Simulation summary

r2SCAN+rVV10 gives a surface Al atom (bonded to 5 O; 1.5 Å below the adsorbate-free surface's top heavy atom) beside reacted SiMe2(NMe2)2 (split into C4H12NSi (on Al and O) and C2H6N (on Al)) on bare α-Al2O3(0001) (coverage 0.73 per nm²) (remark: other products may be lower) a min. Al-O bond distance of 1.81 Å and a length of the longest aluminum–oxygen bond of 1.88 Å.